Calculated properties

1. CuSe3O9 [Cc]: r2SCAN+U ⟨μ_spin(Cu)⟩ including induced moments 1 Bohr magnetons